Calculated properties

Task: estimate the hybrid DFT (HSE06) result for As_N-Ca_Ga in wurtzite GaN (lowest formation energy configuration for each q) (remark: a charge isn't stable at this strain; not checked against measurements).
Answer: change in defect formation energy at +2% biaxial strain in the (001) plane for charge state +1, with the Fermi level at the VBM -853 meV

Task: estimate the hybrid DFT (HSE06) result for C_O-Naᵢ in alpha-quartz SiO₂ (P3₂21) (lowest formation energy configuration for each q) (remark: the supercell may bias an open shell's anisotropy; it may have changed its form; not checked against measurements).
Answer: ΔE_form (+2% biaxial strain, (001) plane, q = 0) -253 meV

Q: What does hybrid DFT (HSE06) give for Ti on Si's site next to a vacancy of Si in 4H-SiC (P63mc) (in its lowest form at each charge) (remark: it may have changed its form; not checked against measurements)?
A: The change in defect formation energy at +2% biaxial strain in the (001) plane for charge state -2, with the Fermi level at the VBM is -788 meV.